Calculated properties

Compound & Symmetry & Case & Theory & Remark & Result \\
\hline
gaseous AsCl2(NCO) & - & name: dichloro(isocyanato)arsine & binary-encounter-Bethe (BEB) theory on G0W0 levels//ωB97X-D3(BJ) & this method missed its lab check & peak total electron-impact ionization cross section 14.5 Å² \\
IrAl & Pm-3m & Au migration by the vacancy mechanism, on Ir's site, paired with a vacancy of Ir & RPBE on r2SCAN geometries & not checked against measurements; an upper bound; activation energies built on it missed their lab check & migration barrier (in all three dimensions) 4.11 eV; top of the highest hop in which the guest moves (above the lowest guest-vacancy pair) 2.15 eV \\
Al-substituted tetragonal ZrO$_2$ (P42/nmc) at 12.5% of cation sites with compensating vacancies at 3.12% of O sites, in a clustered configuration with the dopants on neighbouring sites & - & σ = 0, Zr$_{28}$Al$_4$O$_{62}$ supercell & r2SCAN+rVV10 & not checked against measurements & mean optical permittivity 4.80 \\
amorphous In-Ga oxide (In:Ga = 2:1) & - & O atom (of those within 4 Å) whose 1s level changes most at an O vacancy (charge 0) & LAK ΔSCF on r2SCAN geometries & not checked against measurements; a learned potential made the glass; some sites may ionize in a larger cell; some sites aren't minima in HSE06; some sites include a lasting rearrangement of the glass & core-level O 1s binding-energy shift (relative to its element's mean in the defect-free film, mean over 29 sites) 0.02 eV; core-level O 1s binding-energy shift (relative to its element's mean in the defect-free film, lowest of 29 sites) -0.66 eV; core-level O 1s binding-energy shift (relative to its element's mean in the defect-free film, highest of 29 sites) 0.87 eV; scatter (1σ) of the core-level O 1s binding-energy shift (over 29 sites) 0.42 eV; core-level O 1s binding-energy shift (relative to its element's mean in the defect-free film, mean over the 4 sites where it's bonded to 2 In and 1 Ga) -0.41 eV; core-level O 1s binding-energy shift (relative to its element's mean in the defect-free film, mean over the 6 sites where it's bonded to 2 In and 2 Ga) 0.13 eV \\
one adsorbed Sn atom on an Ag(100) substrate & - & - & DFT (PBEsol) & the same calculation in r2SCAN+rVV10 missed its lab check on metal adatoms & adsorption energy from the free atom (negative if bound) -3.713 eV \\
amorphous In-Ga-Zn oxide (In:Ga:Zn = 3:2:1) & - & O atom (bonded to 1 In and 2 Ga; 3.27 Å from the defect) at interstitial H (charge -1; as a hydroxyl; nearest metals Ga at 2.3 Å, Zn at 2.6 Å, In at 2.7 Å, Ga at 2.7 Å and Ga at 3.0 Å) & HSE06 on r2SCAN geometries & such values missed their lab check; a learned potential made the glass; it may ionize in a larger cell; metals trap two of the electrons, and in HSE06 such forms are almost never as stable as charge +1 & quadrupole coupling C_Q of ¹⁷O 5.40 MHz \\
Si$_{0.5}$Ge$_{0.5}$(100) with Si–OH and Ge–H on each Si–Ge dimer, placed on alternate sides of the dimer row & - & reaction O-H* + InMe3 → O-InMe2* + CH4 (first ligand exchange), 1.22 nm² surface cell & ωB97M-V//r2SCAN+rVV10 with a CCSD(T) cluster correction & not checked against measurements; one random arrangement of the alloy & adsorption energy before reaction (negative if bound) -1.07 eV; reaction energy (from the separated reactants to the separated products) -1.54 eV; reaction energy (from the separated reactants to the adsorbed products, before desorption) -1.63 eV; desorption energy of the gaseous product 0.09 eV \\
La on Hf's site near the interface of monoclinic HfO2(001) on amorphous SiO2 & - & m-HfO$_2$, 0.9 Å from interface 2, 7×O coordination & TASK & one site in one model; a metastable level in HSE06; the same calculation in HSE06 missed its lab check & transition level above valence band of monoclinic HfO2 (0/-1) 0.75 eV \\
monoclinic hafnium(IV) oxide & P2$_1$/c & Mg$_{\mathrm{Hf}}$-C$_{\mathrm{O}}$ associate, charge +1, spin 1/2, on the O site with 3 Hf at a mean 2.08 Å, about C1 symmetry, nucleus: O with 4 Hf at 2.12 to 2.27 Å and 1 O at 2.42 Å, 2.47 Å from the atom with the most spin & PBEsol on HSE06 geometries & - & isotropic ¹⁷O hyperfine coupling a -8.04 MHz; axial ¹⁷O hyperfine coupling b (A∥ = a + 2b) -2.86 MHz; quadrupole coupling eQVzz/h of ¹⁷O -0.90 MHz; net spin on the atom (in its Voronoi cell) 0.023 electrons \\
La$_2$Si$_2$O$_7$ (amorphous) & - & reaction La-O + CH3OH → La-OCH3 + H-O of one molecule with one La-O bond, avg. over 3 typical bond sites & PBE0-D3(BJ) on r2SCAN+rVV10 geometries & the same calculation in r2SCAN+rVV10 missed its lab check on reaction energies; a learned potential made the glass; the search is unsure in glasses with a metal & reaction energy (from the free gas and the empty glass, negative if favourable) 0.95 eV \\
amorphous ternary oxide containing gallium and zinc in a mole ratio of 1 to 5 & - & Zn atom (bonded to 4 O at 1.96 to 2.02 Å), quenched structure 6, no defects & HSE06 on r2SCAN geometries & such values missed their lab check; a learned potential made the glass & quadrupole coupling C_Q of ⁶⁷Zn -13.9 MHz \\
InAl3As4 & P-43m & interstitial N, an ordered alloy, in the growth that favours it most, with chemical potentials relative to the elements of -2.01 eV for N & r2SCAN with HSE06 band edges & a lower state may be missing; the defect may not keep this charge in a larger cell; not checked against measurements & formation energy with Fermi level at valence band top (charge +2) 4.22 eV \\
SiC & F-43m & interstitial Al at the C core of the Lomer edge dislocation, Burgers vector 1/2⟨110⟩, line along ⟨110⟩, glide plane (001), core structure: 5/7 ring, one defect per 12.3 Å of line & HSE06 on r2SCAN geometries & the same calculation in r2SCAN missed its lab check in Si; the crystal between the cell's cores is strongly sheared & binding energy to the dislocation (positive if they attract, Fermi level 0.34 eV above the valence band) 2.11 eV; binding energy to the dislocation (positive if they attract, Fermi level 2.18 eV above the valence band) 5.34 eV \\
Ta(110) bearing 0.8 terrace Cl per nm² & - & etch step *TaO + *Cl → TaOCl(g) (the Ta is an adatom, and takes Cl from the terrace), 1.23 nm² surface cell & r2SCAN+rVV10 & not checked against measurements & activation barrier (from the start of the path) 0.42 eV; reverse barrier (from the adsorbed products) 0.34 eV \\
amorphous Al$_2$O$_3$ surface with OH at an areal density of 7.2 nm⁻² & - & C atom (bonded to 3 H and C; 5.2 Å above the adsorbate-free surface's top heavy atom; one of 3 alike) of intact adsorbed Hf(NEtMe)4, adsorbed at an areal density of 0.45/nm² & PBEsol ΔSCF on r2SCAN+rVV10 geometries & its lab check passed, but had no case like this; one small patch, and a learned potential made the glass; the surface is metastable, as it has a lower form; at best metastable, as a reacted form is lower & core-level C 1s binding energy (from the vacuum level of the adsorbate-free surface, calibrated to one measured line) 290.12 eV \\
bixbyite In2O3 & Ia-3 & Se on O's site, net spin 1 μB at charge +3 and 0 μB at charge +2, in a metastable form at charge +2 & HISS & it has rearranged away from the named sites; one charge is never the lowest (negative U); such barriers missed their lab check, and real ones can be far lower & classical capture barrier from the configuration-coordinate curves (electron capture at charge +3) 0.06 eV; Marcus capture barrier (electron capture at charge +3) 0.11 eV \\
F⁻-induced Si–N bond scission in Si(NH$_2$)$_2$(OH)-NHSiH$_3$ (a cluster representing silicon nitride) in water & - & 1 M etchant, 6 more waters treated explicitly, associative channel & r2SCAN-D4/SMD//B3LYP-D4 & this method missed its lab check & Gibbs energy of the reactant complex relative to the separated reactants (25 °C) 5.3 kJ/mol; Gibbs energy of the first transition state relative to the separated reactants (Si-F forms, 25 °C) 24.8 kJ/mol; Gibbs energy of the first intermediate relative to the separated reactants (adduct, 25 °C) 17.1 kJ/mol; Gibbs energy of the second transition state relative to the separated reactants (H transfer, 25 °C) 39.5 kJ/mol; Gibbs energy of the second intermediate relative to the separated reactants (adduct, 25 °C) 38.5 kJ/mol; Gibbs energy of the product complex relative to the separated reactants (25 °C) -28.1 kJ/mol \\
As$_2$Se$_3$ (amorphous) & - & one NH3 molecule, at the saddle point of the hop through one cell's limiting aperture, centered 2.03 Å from the closest atom of the undeformed glass, nearest contact H–Se 2.57 Å & r2SCAN+rVV10 & a learned potential made the glass; a lower path may be missing & harmonic wavenumber of the guest with the glass held still (highest mode) 3550 cm-1; harmonic wavenumber of the guest with the glass held still (2nd highest mode) 3530 cm-1; harmonic wavenumber of the guest with the glass held still (3rd highest mode) 3400 cm-1; harmonic wavenumber of the guest with the glass held still (4th highest mode) 1610 cm-1; harmonic wavenumber of the guest with the glass held still (5th highest mode) 1580 cm-1; harmonic wavenumber of the guest with the glass held still (6th highest mode) 1000 cm-1 \\
fluorinated (111) surface of cubic bixbyite Y$_2$O$_3$, 3.1 F atoms/nm² & - & reaction YH2* + F* → Y vacancy + YH2F(g) at a top Y atom (originally bonded to 3 O and 3 F), 1.94 nm² surface cell & r2SCAN+rVV10 & not checked against measurements & desorption energy of the etch product 8.67 eV \\
one adsorbed Y atom on an Al(100) substrate & - & - & transition-state theory on r2SCAN+rVV10 & this method missed its lab check on barriers; the prefactor is assumed, and may be tenfold off & rate per path of exchange with a surface atom (25 °C) 590000 s⁻¹; rate per path of exchange with a surface atom (100 °C) 1.3e+07 s⁻¹; rate per path of exchange with a surface atom (250 °C) 4.2e+08 s⁻¹; rate per path of exchange with a surface atom (400 °C) 2.9e+09 s⁻¹ \\
Ca/W co-substituted Hf$_{0.5}$Zr$_{0.5}$O$_2$ (monoclinic, P21/c) with cation fractions of 3.12% and 3.12%, respectively & - & zero pressure, one Hf$_{15}$Zr$_{15}$CaWO$_{64}$ SQS & hybrid DFT (HSE06) & - & mean static permittivity (at fixed strain) 18.7; lowest principal static permittivity (at fixed strain) 15.5; middle principal static permittivity (at fixed strain) 19.4; highest principal static permittivity (at fixed strain) 21.2 \\
otherwise H-covered Si(001)-2×1 & - & band of the antisymmetric Si-C stretch of C bonded to four Si (mixed with the rock of SiH3 bonded to C; the lower in wavenumber of 2 such; 2 modes per cell) at the reacting site after the step Si2H6(g) → SiH3* + SiH3* (at the two atoms of one dimer (bare Si and bare C)), 2.4 nm² cell & r2SCAN+rVV10 & not checked against measurements; the product may have lower forms; less sure, as it couples to atoms that were held & infrared intensity (per cell, field normal to the surface) 0.9 km/mol \\
reaction Ir(EtCp)(cod)* → Ir(EtCp)* + cod* on Ir(111) precovered with 3.7 NH per nm² & - & 1.61 nm² cell, cod: 1,5-cyclooctadiene & r2SCAN+rVV10//rev-vdW-DF2 & the same calculation in rev-vdW-DF2 missed its lab check on clean surfaces' barriers; the layer has a lower arrangement that the search missed; the search may have missed a lower arrangement of the layer; only an estimate, as no saddle converged; DFT didn't follow the whole path & activation barrier from the adsorbed reactant 2.05 eV; energy of the transition state relative to the gas-phase reactant 0.65 eV \\
reaction Sc(acac)3* → Sc(CH3C(O)CHC(CH2)O)(acac)2* + H* on Al/Sc-terminated Al3Sc(111) precovered with 4.9 CH3 per nm² & - & 2.03 nm² cell, acac: acetylacetonate & RPBE//rev-vdW-DF2 & any barrier to entering the layer is left out & energy of the transition state relative to the gas-phase reactant 4.02 eV \\
Al$_3$Ir & P6$_3$/mmc & freestanding (11$\bar{2}$0) thin film (t = 0.64 nm), 3-monolayer film, J ∥ [1$\bar{1}$00], 300 K & RPBE on rescaled r2SCAN geometries & not checked against measurements & ballistic conductance per width 4.70 G₀/nm; ballistic conductance per cross-sectional area 0.562 ×10¹⁵ S/m²; ratio to the bulk's ballistic conductance per area 2.21; ratio to the bulk's conductivity (at the same constant relaxation time) 1.79 \\
Sb_i in a-Si:H ([H] = 10 at.%) & - & Fermi level in the centre of the gap & PBEsol on r2SCAN geometries & not checked against measurements; a learned potential made the glass; no lower charge was tried; the cell was lower at charge 0, which isn't counted; this method may prefer other sites & most stable charge state -1 e \\
gaseous CoH(PF3)3 & - & - & ωB97M-V//ωB97X-D3(BJ) & - & energy of the triplet relative to the singlet 20.7 kJ/mol \\
distorted form of the adsorbate-free c-TaN(100) surface & - & N atom (bonded to 2 C and Ta, and to Ta of the surface; N-C 1.47 Å, N-Ta 2.49 Å, N-surface Ta 2.23 Å) of intact adsorbed Ta(NMe2)5, adsorbed at an areal density of 0.65/nm² & r2SCAN ΔSCF on r2SCAN+rVV10 geometries & its lab check passed, but had no case like this; the thin slab distorts; the surface is metastable, as it has a lower form; partly dissociated, with a bond stretched by over 18%; the slab is probably too thin, so it may be 0.4 eV off & core-level N 1s binding energy (from the Fermi level, calibrated to one measured line) 398.88 eV; core-level N 1s binding-energy shift (relative to the substrate's own line) 0.46 eV; initial-state part of the N 1s shift (relative to the substrate's own line) -0.74 eV; final-state (screening) part of the N 1s shift (relative to the substrate's own line) 1.20 eV \\
GaAlAs$_2$:Te (P-4m2, [Te] = 6.8×10²⁰ cm⁻³, 3.12% of As sites) & - & ordered-alloy model without spin-orbit coupling, periodic arrangement of neutral dopant atoms, undoped bulk r2SCAN cell dimensions & HSE06 on r2SCAN geometries & not checked against measurements & energy of the conduction valley at Γ relative to the band edge (undoped host) 0.051 eV; change on doping in the energy of the conduction valley at Γ relative to the band edge -0.010 eV; energy of the conduction valley at 0.94 of the way from Γ to M relative to the band edge (undoped host) 0.254 eV; change on doping in the energy of the conduction valley at 0.94 of the way from Γ to M relative to the band edge -0.014 eV \\
aqueous OH⁻ cleavage of the Si-Sb bond of the SiF$_3$-SbH$_2$ cluster, a model of antimony-doped silicon & - & 1 M etchant, 3 more waters treated explicitly, associative channel & ωB97M-V/C-PCM//B3LYP-D4 & this method missed its lab check; no saddle was found, so a constrained structure stands in for it & Gibbs energy of the first transition state relative to the separated reactants (Si-O forms and H transfer, 25 °C) 38.3 kJ/mol \\
amorphous ternary oxide containing gallium and zinc in a mole ratio of 1 to 1 & - & O atom (neighbours Ga at 1.88 Å (which has 4 O), Ga at 1.88 Å (4 O), Ga at 1.97 Å (5 O)), pristine structure from quench run 5, 1 eV line broadening, absolute energy scale set by the measured peak of ZnO & r2SCAN with half a core hole & not checked against measurements; a learned potential made the glass & peak cross-section of the O K-edge absorption (1st of 2 peaks) 1.51 Mb; peak cross-section of the O K-edge absorption (2nd of 2 peaks) 0.47 Mb \\
Ge$_4$SeS$_3$ & P$\bar{1}$ & Y$_{\mathrm{Ge}}$, ordered-alloy cell, site 2i, S coordination number 3, mean interatomic distance to these S atoms 2.44 Å & r2SCAN+rVV10 & - & distance from the Y atom to its nearest neighbour, S (charge +1) 2.75 Å; displacement of the Y atom from the lattice site (charge +1) 0.48 Å \\